At the transition-state theory on optB88-vdW//r2SCAN+rVV10 level, the reaction MoCp2H2 → MoH(C5H5)2* + H* (MoCp2H2 = bis(cyclopentadienyl)dihydridomolybdenum) at a full inhibitor layer of bis(dimethylamino)dimethylsilane (bound by SiMe2(NMe2)2 → SiC6H17N2* + ½ H2; 2.0 per nm²) on clean Mo(110) (1.54 nm² supercell, gas pressure 10 Pa) (remark: not checked against measurements; from a constrained structure, not a true saddle; other bonds change too; the inhibitors move aside, over an unknown barrier; the top may be a constrained point on the way into the layer; with estimated vibrations) shows a log10 of the net rate per site in s⁻¹, ignoring competing reactions (150 °C) of -12.1, a log10 of the net rate per site in s⁻¹, ignoring competing reactions (250 °C) of -10.0 and a log10 of the net rate per site in s⁻¹, ignoring competing reactions (350 °C) of -8.5.
At the transition-state theory on optB88-vdW//r2SCAN+rVV10 level, the reaction O-[C3H9Si]* + AlEt3 → O-AlEt2* + [C3H9Si]Et (AlEt3 = triethylaluminium) at a full inhibitor layer of (dimethylamino)trimethylsilane (bound by SiMe3(NMe2) + H* → SiC3H9* + C2H7N; 0.7 per nm²) on methylated amorphous SiO$_2$ with 2.8 × 10¹⁴ Si-CH$_3$/cm² and 1.4 × 10¹⁴ OH/cm² (SiOCH model) (1.45 nm² supercell, gas pressure 10 Pa) (remark: not checked against measurements; one patch of a glass that a learned potential made; the slab may have a lower form; with estimated vibrations) shows a log10 of the net rate per site in s⁻¹, ignoring competing reactions (150 °C) of -13.6, a log10 of the net rate per site in s⁻¹, ignoring competing reactions (250 °C) of -11.8 and a log10 of the net rate per site in s⁻¹, ignoring competing reactions (350 °C) of -10.6.
At the transition-state theory on rev-vdW-DF2//r2SCAN+rVV10 level, the reaction O-[C3H9Si]* + HfCl4 → O-HfCl3* + [C3H9Si]Cl at a full inhibitor layer of (dimethylamino)trimethylsilane (bound by SiMe3(NMe2) + H* → SiC3H9* + C2H7N; 2.5 per nm²) on a-Si$_2$N$_2$O (NH$_2$: 1.7 nm⁻², OH: 3.4 nm⁻², NH: 3.4 nm⁻²) (1.18 nm² supercell, gas pressure 10 Pa) (remark: not checked against measurements; its edge-sharing tetrahedra may be unusually reactive; one patch of a glass that a learned potential made; the slab has a lower form; with estimated vibrations) shows a log10 of the net rate per site in s⁻¹, ignoring competing reactions (150 °C) of -21.0, a log10 of the net rate per site in s⁻¹, ignoring competing reactions (250 °C) of -17.2 and a log10 of the net rate per site in s⁻¹, ignoring competing reactions (350 °C) of -14.7.
At the transition-state theory on ωB97M-V//r2SCAN+rVV10 level, the reaction Ge-H* + HfCl4 → Ge-HfCl3* + HCl on Si0.5Ge0.5(100)-(2×1), with one H on each dimer atom (1.22 nm² cell, gas at 10 Pa) (remark: r2SCAN+rVV10 missed its lab check on sticking probabilities; one random arrangement of the alloy; with estimated vibrations) shows a log10 of the net rate per site in s⁻¹, ignoring competing reactions (150 °C) of -11.9, a log10 of the net rate per site in s⁻¹, ignoring competing reactions (250 °C) of -9.5, a log10 of the net rate per site in s⁻¹, ignoring competing reactions (350 °C) of -7.8 and a log10 of the net rate per site in s⁻¹, ignoring competing reactions (450 °C) of -6.6.
According to transition-state theory on r2SCAN+rVV10, the reaction O-H* + Hf(MeCp)2Me(OMe) → O-Hf(MeCp)2Me* + MeOH (Hf(MeCp)2Me(OMe) = methoxo(methyl)bis(methylcyclopentadienyl)hafnium) at a full inhibitor layer of butylphosphonic acid (bound by BuPO3H2 + OH* → PC4H10O3* + H2O; 3.3 per nm²) on non-crystalline HfO$_2$ with 6.7 surface OH groups per square nanometer (1.19 nm² supercell, gas pressure 10 Pa) (remark: not checked against measurements; a spectator ligand has slipped on or left its metal; no saddle was found; one patch of a glass that a learned potential made; the products lie above the transition state; with estimated vibrations) has a log10 of the net rate per site in s⁻¹, ignoring competing reactions (150 °C) of -30.0, a log10 of the net rate per site in s⁻¹, ignoring competing reactions (250 °C) of -24.7 and a log10 of the net rate per site in s⁻¹, ignoring competing reactions (350 °C) of -21.0.
According to transition-state theory on optB88-vdW//r2SCAN+rVV10, the reaction [C6H17N2Si]* + Hf(NMe2)4 → NMe2* + [C6H17N2Si]Hf(NMe2)3* (Hf(NMe2)4 = tetrakis(dimethylamido)hafnium) at a full inhibitor layer of bis(dimethylamino)dimethylsilane (bound by SiMe2(NMe2)2 → SiC6H17N2* + ½ H2; 1.9 per nm²) on clean Ru(0001) (1.57 nm² supercell, gas pressure 10 Pa) (remark: not checked against measurements; from a constrained structure, not a true saddle; the final products' energy is unknown; with estimated vibrations) has a log10 of the net rate per site in s⁻¹, ignoring competing reactions (150 °C) of -27.1, a log10 of the net rate per site in s⁻¹, ignoring competing reactions (250 °C) of -23.2 and a log10 of the net rate per site in s⁻¹, ignoring competing reactions (350 °C) of -20.5.
At the transition-state theory on rev-vdW-DF2//r2SCAN+rVV10 level, the reaction RuCpEt(CO)2 → Ru(C5H5)Et(CO)* + CO (RuCpEt(CO)2 = dicarbonyl(cyclopentadienyl)(ethyl)ruthenium) on hydroxylated m-ZrO$_2$($\bar{1}$11) with 4.5 × 10¹⁴ bridging OH/cm² (1.33 nm² supercell, gas pressure 10 Pa) (remark: this method missed its lab check on sticking probabilities; with estimated vibrations) shows a log10 of the net rate per site in s⁻¹, ignoring competing reactions (150 °C) of -15.8, a log10 of the net rate per site in s⁻¹, ignoring competing reactions (250 °C) of -13.0, a log10 of the net rate per site in s⁻¹, ignoring competing reactions (350 °C) of -11.1 and a log10 of the net rate per site in s⁻¹, ignoring competing reactions (450 °C) of -9.7.
According to transition-state theory on optB88-vdW//r2SCAN+rVV10, the reaction O-H* + SiMe3(NMe2) → O-SiMe3* + HNMe2 (SiMe3(NMe2) = (dimethylamino)trimethylsilane) on Cu$_2$O(100) with bridging OH at an areal density of 5.6/nm², standing in for copper's native oxide (1.43 nm² supercell, gas pressure 10 Pa) (remark: r2SCAN+rVV10 missed its lab check on sticking probabilities) has a log10 of the net rate per site in s⁻¹, ignoring competing reactions (150 °C) of 0.3, a log10 of the net rate per site in s⁻¹, ignoring competing reactions (250 °C) of -0.1, a log10 of the net rate per site in s⁻¹, ignoring competing reactions (350 °C) of -0.4 and a log10 of the net rate per site in s⁻¹, ignoring competing reactions (450 °C) of -0.5.